Computed values

crystal; space group; method; energy spacing of the two uppermost valence bands [eV]
hexagonal FrLaS₂; #194; r²SCAN+rVV10; 0.00